Task: estimate the WC result for the (0001) face of HfC (No. 194) (11.6 Å film).
Answer: electron affinity χ 3.70 eV